Compound & Space group & Case & Theory & Volume per atom [Å3/atom] \\
\hline
Ti5Au & Cmmm & - & PBEsol & 16.5 \\
Pt2LiB & P-3m1 & - & PBEsol & 13.3 \\
Mg$_2$CuAgAl$_2$ & #12 & - & SevenNet-0 (machine-learned potential) & 17.2 \\
Al$_2$B$_3$N$_5$ & #160 & biaxial ε$_∥$ = -2.25%, (0001) plane & PBEsol & 7.4 \\